Simulation summary

crystal & space group & system & theory & remark & result \\
\hline
(Na, Ta) co-substituted perovskite CaTiO$_{3}$ (4 Na on Ca sites and 4 Ta on Ti sites per 8 formula units) & - & one quasi-random cell, stress-free, space group P1, pseudocubic axes a ≤ b ≤ c, single domain at 0 K and fixed strain & PBEsol & the same calculation in r2SCAN+rVV10 missed its lab check; the perovskite cell's tilts and polarity may come from its cation order; the cell is polar, so this may be a frozen ferroelectric's response; r2SCAN+rVV10 overestimates undoped CaTiO3's permittivity & min. principal dielectric constant (static) 88.2; intermediate principal static relative permittivity 126; highest principal value of the static permittivity tensor 160 \\
Cu(100) (clean surface) & - & surface Cu atom (bonded to H and 8 Cu; level with the adsorbate-free surface's top heavy atom; one of 3 alike) beside reacted GeH4 (split into GeH3 (on Cu) and H (on Cu)), coverage 0.99 per nm² & RPBE ΔSCF on r2SCAN+rVV10 geometries & its lab check passed, but had no case like this; other products may be lower & E$_{B}$(Cu 2p3/2) (E$_{F}$ = 0, calibrated to one experimental line) 932.62 eV; E$_{B}$(Cu 2p3/2) − E$_{B}$(substrate Cu 2p3/2) -0.19 eV \\
clean GaAs(110) slab & - & Si atom (in Cl5Si2; bonded to 2 Cl and Si, and to As of the surface) of reacted Si2Cl6 (split into Cl5Si2 (on As) and Cl (on Ga)), coverage 0.74 per nm² & PBEsol ΔSCF on r2SCAN+rVV10 geometries & not checked against measurements; other products may be lower & BE(Si 2p3/2) − BE(Si 2p3/2, Si bonded to 3 Cl and Si in Si$_{2}$Cl$_{6}$ gas) -2.20 eV \\
wurtzite AlN co-doped with Ca (8.33% of cation sites) and Hf (8.33% of cation sites) & - & (0001) film at -3% biaxial strain, one quasi-random Al40Ca4Hf4N48 cell, uniform polarization reversal through the layered hexagonal structure & r²SCAN & the same calculation in r2SCAN+rVV10 missed its lab check; real films switch at far lower fields & intrinsic coercive field from the maximum slope of the switching path, forward 50.2 MV/cm; homogeneous-switching coercive field from the path's steepest slope, backward 47.3 MV/cm \\
rutile titanium(IV) oxide & P4$_{2}$/mnm & Co$_{Ti}$ center, in the growth that favours it most, with chemical potentials relative to the elements of -1.77 eV for Co and -7.76 eV for Ti & r2SCAN with HSE06 band edges & not checked against measurements & defect formation energy of the +1 charge state for E$_{F}$ at the valence band edge 0.89 eV; defect formation energy of the 0 charge state for E$_{F}$ at the valence band edge 1.46 eV; defect formation energy of the -2 charge state for E$_{F}$ at the valence band edge 4.30 eV; E$_{form}$ (E$_{F}$ at midgap) 0.75 eV \\
third transition state in the aqueous cleavage of the Si-P bond of SiF3-PH2 (a cluster model of phosphorus-doped silicon) by HF2⁻ & - & 3 further explicit waters, etchant at 1 mol/L, associative path; at this point: 2 H transfers & B3LYP-D4/C-PCM & - & Si–P distance to the leaving group 2.397 Å; magnitude of the imaginary frequency ν‡ 491 cm⁻¹ \\
thermal ALD of Mo5Si3 on Si-terminated Mo5Si3(110) from MoO2Cl2, then SiH3CH3 & - & doses: 10 Pa for 2 s then 100 Pa for 10 s, with 5 s purges & a mean-field microkinetic model on RPBE//rev-vdW-DF2 (worse than guessing on published processes) & this model missed its lab check; some by-products' volatility is assumed; saturation is unsure, as dense layers rebuild the surface; no growth of Mo5Si3, with solid C favoured; that may be false, as this functional puts deposition too far uphill; not yet steady & net Mo GPC at 100 °C 0.00 atoms/nm²; net Si GPC at 100 °C 0.00 atoms/nm² \\
SiBr$_{3}$N(CH$_{3}$)$_{2}$* → SiBr$_{2}$N(CH$_{3}$)$_{2}$* + Br* on the Sc/Si-terminated ScSi(010) surface (lattice constants c < a < b) & - & - & rev-vdW-DF2 & this method missed its lab check; it probably has a faster way to split; no saddle, as the path falls straight to the products; a reactant or product has no intact minimum; further bonds break past the saddle & highest energy on the proposed pathway, relative to the vapor-phase reactant -1.42 eV \\
trinickel silicide & Pm$\bar{3}$m & diffusion of interstitial silver & PBEsol on r2SCAN geometries & not checked against measurements & migration barrier in all three dimensions 1.70 eV; transition-state solution energy of Ag, highest saddle, vs. elemental bulk Ag 6.73 eV \\
3C-carborundum & F$\bar{4}$3m & Mn$_{Si}$ center, net spin 3 μB at charge 0 and 4 μB at charge -1 & r²SCAN & such energies were too low in their lab check & vertical optical transition energy for electron ionization at q = -1 0.54 eV; vertical emission energy for recombination of a valence band hole with the defect in charge state -1 1.19 eV \\
polar orthorhombic (Pca21) ZrO$_{2}$ with Ba on 3.12% of the cation sites and W on 3.12% of the cation sites & - & stress-free, one quasi-random Zr30BaWO64 cell, single domain, axis 1 the long one and 3 along the polarization as counted from fluorite & HSE06 & not checked against measurements; uncertain, as one strain is very soft & piezoelectric modulus d$_{33}$ -3.3 pm/V; piezoelectric modulus d$_{31}$ -14.2 pm/V; piezoelectric modulus d$_{32}$ -0.5 pm/V; piezoelectric modulus d$_{15}$ -10.0 pm/V; piezoelectric modulus d$_{24}$ 8.3 pm/V \\
the reaction Ta(Cp)* → Ta* + (Cp)* on Si-terminated TaSi2(10-12) precovered with 15.7 Si per nm² & - & 1.53 nm² cell & r2SCAN+rVV10//rev-vdW-DF2 & the same calculation in rev-vdW-DF2 missed its lab check on clean surfaces' barriers; the surface itself rearranges; the layer rearranges into a lower form than its reference; an adsorbed state may be short-lived; the layer has a lower arrangement that the search missed; the layer is metastable; DFT didn't follow the whole path & E$_{a}$,rev (from separately adsorbed products) 2.47 eV \\
Ge(111) with one H on each top Ge atom & - & etch step (*Ge)3Ge(CH3) + HF(g) → (*Ge)2GeF(CH3) + *GeH (HF breaking the Ge-Ge back bond), 1.25 nm² cell & RPBE//r2SCAN+rVV10 & not checked against measurements & binding energy of the reactant on the surface before reaction (negative if bound) -0.01 eV; energy change from the separated reactants to the product 0.97 eV \\
gaseous GaMe3(thf) & - & name: trimethyl(tetrahydrofuran)gallium & binary-encounter-Bethe (BEB) theory on Hartree-Fock orbitals with an ωB97M-V threshold & not checked against measurements & total ionization cross section at an incident electron energy of 70 eV 23.4 Å²; total ionization cross section at an incident electron energy of 100 eV 22.9 Å²; total ionization cross section at an incident electron energy of 200 eV 18.5 Å²; total ionization cross section at an incident electron energy of 500 eV 11.1 Å²; total ionization cross section at an incident electron energy of 1000 eV 6.81 Å² \\
Si(100)-(2×1), with one Cl on each dimer atom & - & etch step (*Ge)2(*GeCl)SiCl + Cl(g) → (*Ge)(*GeCl)SiCl2 + *Ge• (Cl• breaking the Si-Ge back bond, from the Si side; Ge in place of three of the site's Si neighbours), 1.18 nm² cell & HSE06-D3(BJ)//r2SCAN+rVV10 & not checked against measurements; its electronic state is in doubt; without the halogen atom's spin-orbit coupling & energy change from the separated reactants to the product -1.50 eV \\
CF$_{3}$C(O)CC(CF$_{3}$)O* → CF$_{2}$C(O)CC(CF$_{3}$)O* + F* step on the (101) face of Al/Cu-terminated θ-CuAl$_{2}$ & - & - & harmonic transition-state theory on r2SCAN+rVV10//rev-vdW-DF2 & the same calculation in rev-vdW-DF2 missed its lab check on barriers & log10 k$_{fwd}$ (s⁻¹) at 200 °C 10.2; log10 k$_{fwd}$ (s⁻¹) at 300 °C 10.6; log10 k$_{fwd}$ (s⁻¹) at 400 °C 10.9; base-10 logarithm of the per-site reverse rate constant in s⁻¹ at 300 °C and unit coverages -2.3 \\
gallium monophosphide & - & Pd$_{Ga}$ center, net spin 1 μB at charge -2 and 0 μB at charge -3 & DD-r2SCAN & such values missed their lab check & photoluminescence linewidth at 0 K for recombination of a valence-band hole with the defect in charge state -3 0.14 eV \\
baddeleyite-type hafnium(IV) oxide & - & Lu$_{Hf}$-Sn$_{Hf}$ pair, charge 0, spin 1/2, about C1 symmetry, nucleus: Hf with 7 O at 2.03 to 2.21 Å, 2.21 Å from the atom with the most spin & r2SCAN on HSE06 geometries & - & spin-up minus spin-down electron count in the atom's Voronoi cell -0.006 electrons \\
hexagonal lanthanum sesquioxide & - & F$_{O}$-Zr$_{La}$ pair, in its lowest form at each charge & HSE06 & not checked against measurements & relaxation volume for q = +2, E$_{F}$ at the VBM -1.7 Å3; ΔV$_{rel}$ (q = +2, E$_{F}$ = E$_{C}$) 0.0 Å3; linear strain dependence of the formation energy under in-plane biaxial tension on (001), defect charge +2, Fermi level pinned at the valence band edge 90 meV/%; strain sensitivity of the defect formation energy under [100] uniaxial tensile stress, signed minimum over orientations (q = +2, Fermi level at VBM) -22 meV/%; max. dE_f/dε over orientations (uniaxial stress ∥ [100], tensile ε > 0, q = +2, E$_{F}$ = E$_{VBM}$) 40 meV/% \\
alpha-Al2O3 & R-3c & C on Al's site next to a vacancy of Al, in its lowest form at each charge & HSEsol & not checked against measurements & relaxation volume for q = -1, E$_{F}$ at the VBM 4.8 Å3; ΔV$_{rel}$ (q = -1, E$_{F}$ = E$_{C}$) -3.1 Å3 \\
titanium diboride & P6/mmm & diffusion of interstitial chlorine, at the highest saddle for diffusion within the (001) plane, Cl next to 4 B and 2 Ti & r²SCAN & - & lower Cl vibrational frequency ħω normal to the jump path in a rigid host lattice 48 meV; higher vibrational energy ħω of Cl perpendicular to the migration path (host atoms fixed) 81 meV \\
Sc-O bond breaking by HF(aq) in Sc$_{2}$O$_{3}$ modeled as a ScCl$_{2}$(H$_{2}$O)-OSc(OH)$_{2}$(H$_{2}$O) cluster & - & 3 further explicit waters, etchant at 1 mol/L, a path on which the metal first binds the new group & ωB97M-V/SMD//B3LYP-D4 & this method missed its lab check; the change with temperature is unreliable; the metal has fewer neighbors than in many solids, so may react far more easily than its film; the metal may hold too few waters; ωB97M-V's barriers on metals are below measured ones; forms with a further bridge, which can be much lower, were left out & maximum Gibbs energy rise from the reactants or any minimum to a later transition state at 80 °C 58.1 kJ/mol; log₁₀(k$_{TST}$/s⁻¹) per bond (80 °C, [etchant] = 1 M) 4.3 \\
C on N's site with added H near the interface of SiO2 on the polar faces of GaN & - & 3.9 Å into the GaN from interface 1, the Ga face, (0001), of GaN against SiO2 & r²SCAN & one site in one model; not checked against measurements & ΔE$_{rxn}$ for passivation at E$_{F}$ = (E$_{C}$ + E$_{V}$)/2 of GaN (molecular H$_{2}$ reservoir, negative = exothermic) -0.22 eV \\
Y-doped monoclinic ZrO$_{2}$ (P21/c) with Y on 12.5% of cation sites and charge-compensating vacancies on 3.12% of O sites & - & clamped to the polar phase's (001) plane at -2% biaxial strain, in its own lowest orientation, one quasi-random Zr28Y4O62 cell & r2SCAN+rVV10 & - & cell volume divided by the number of cation sites 34.70 Å3; half the trace of the in-plane stress tensor (tensile positive) -8.7 GPa \\